DFT results

compound; system; method; remark; result
clean Si(001)-(2×1) under +1.5% biaxial strain; reaction SiH2Cl2(g) → SiHCl2* + H* (dissociative adsorption) at the two atoms of one dimer (bare Si and bare Si), in-plane supercell area 2.44 nm²; rev-vdW-DF2//r2SCAN+rVV10; r2SCAN+rVV10 missed its lab check on barriers; "activation energy from the adsorbed state 0.17 eV; transition-state energy relative to the separated reactants -0.19 eV; activation energy of the reverse reaction 2.01 eV; max(E_j − E_i) over all states i and later states j of the reaction path 0.17 eV"
GaN (0001) surface, 2×2, Ga adatoms, otherwise adsorbate-free; "reaction H2(g) → H* + H* (dissociative adsorption; H goes to the Ga adatom and H to the Ga rest atom) at an adatom and the nearest rest atom (bare Ga and bare Ga), in-plane supercell area 1.05 nm²"; r2SCAN+rVV10; this method missed its lab check on barriers; "activation energy from the adsorbed state 0.32 eV; transition-state energy relative to the separated reactants 0.11 eV; activation energy of the reverse reaction 1.39 eV; max(E_j − E_i) over all states i and later states j of the reaction path 0.32 eV"
amorphous SiO2 with 4.1 OH/nm²; reaction OH* + benzotriazole → C6H4N3* + H2O, in-plane cell area 1.45 nm²; ωB97M-V//r2SCAN+rVV10; "r2SCAN+rVV10 missed its lab check on barriers; one patch of a glass that a learned potential made; the slab has a lower form"; "activation barrier from the adsorbed state 1.49 eV; transition-state energy relative to the separated reactants 0.06 eV"
Pt(111) bearing 3.7 terrace F per nm²; etch step *PtF3 + *F → PtF4(g) (the Pt is an adatom, and takes F from the terrace), 1.07 nm² slab cell; r2SCAN+rVV10; "not checked against measurements; its electronic state is in doubt"; "E_act 0.65 eV; reverse activation energy from the adsorbed products 0.65 eV"